Computed values

Crystal  Symmetry  Theory  Computed bandgap energy [eV]
InAgAu4  #12  vdW-DF3-opt1  0.00